DFT results

[r²SCAN+D4] C4N4S (Cm): density ρ = 1.27 g/cm^3
[DFT (r2SCAN)] rhombohedral FeHgO3 (R-3c, rhombohedral): volume = 10.9 Å^3/atom